First-principles data

formula  case  theory  remark  result
bare tungsten(110)  reaction [C2H6N]* + Hf(MeCp)2Me(OMe) → Me* + [C2H6N]Hf(MeCp)2(OMe) (Hf(MeCp)2Me(OMe) = methoxo(methyl)bis(methylcyclopentadienyl)hafnium) at a full inhibitor layer of bis(dimethylamino)dimethylsilane (bound by SiMe2(NMe2)2 → SiC4H12N* + C2H6N*; 1.3 per nm²), 1.48 nm² cell, gas at 10 Pa  transition-state theory on rev-vdW-DF2//r²SCAN+rVV10  not checked against measurements; from a constrained structure, not a true saddle; the final products' energy is unknown; with estimated vibrations  log10(r_net / s⁻¹) per site at 150 °C, competing reactions neglected -27.9; log10(r_net / s⁻¹) per site at 250 °C, competing reactions neglected -23.5; log10(r_net / s⁻¹) per site at 350 °C, competing reactions neglected -20.6
OH-terminated amorphous Al2O3 (7.2 OH nm⁻²)  reaction O-H* + MoO2Cl2 → O-MoO2Cl* + HCl at a full inhibitor layer of pivalic acid (bound by tBuCOOH + OH* → C5H9O2* + H2O; 3.6 per nm²), 1.11 nm² cell, gas at 10 Pa  transition-state theory on HSE06-D3(BJ)//r²SCAN+rVV10  not checked against measurements; a higher saddle may lie on the way; from a constrained structure, not a true saddle; one patch of a glass that a learned potential made; other bonds change too; the slab has a lower form; the true top may be higher; with estimated vibrations  log10(r_net / s⁻¹) per site at 250 °C, competing reactions neglected -24.4; log10(r_net / s⁻¹) per site at 400 °C, competing reactions neglected -19.0; log10(r_net / s⁻¹) per site at 550 °C, competing reactions neglected -15.5
OH-terminated amorphous SiO2 (4.1 OH nm⁻²)  reaction Ru(PhEt)(Et-chd) → Ru(PhEt)* + Et-chd (Ru(PhEt)(Et-chd) = (1-ethyl-1,4-cyclohexadiene)(ethylbenzene)ruthenium) at a full inhibitor layer of (dimethylamino)trimethylsilane (bound by SiMe3(NMe2) + H* → SiC3H9* + C2H7N; 2.8 per nm²), 1.45 nm² cell, gas at 10 Pa  transition-state theory on rev-vdW-DF2//r²SCAN+rVV10  not checked against measurements; a higher saddle may lie on the way; crowded by its periodic images; from a constrained structure, not a true saddle; one patch of a glass that a learned potential made; other bonds change too; the constraint may raise the top; the slab has a lower form; the top is only rough; with estimated vibrations  log10(r_net / s⁻¹) per site at 150 °C, competing reactions neglected -46.9; log10(r_net / s⁻¹) per site at 250 °C, competing reactions neglected -38.3; log10(r_net / s⁻¹) per site at 350 °C, competing reactions neglected -32.5
amorphous Si3N4 with 4.3 NH2 and 4.3 NH per nm²  reaction N-H* + Hf(OtBu)4 → N-Hf(OtBu)3* + tBuOH (Hf(OtBu)4 = tetrakis(tert-butoxo)hafnium) at a full inhibitor layer of butanal (bound by butanal → C4H8O*; 0.9 per nm²), 1.16 nm² cell, gas at 10 Pa  transition-state theory on HSE06-D3(BJ)//r²SCAN+rVV10  not checked against measurements; an unconfirmed saddle; crowded by its periodic images; its edge-sharing tetrahedra may be unusually reactive; one patch of a glass that a learned potential made; the separated products may be too high; the slab has a lower form; with estimated vibrations  log10(r_net / s⁻¹) per site at 150 °C, competing reactions neglected 2.3; log10(r_net / s⁻¹) per site at 250 °C, competing reactions neglected 0.8; log10(r_net / s⁻¹) per site at 350 °C, competing reactions neglected -0.5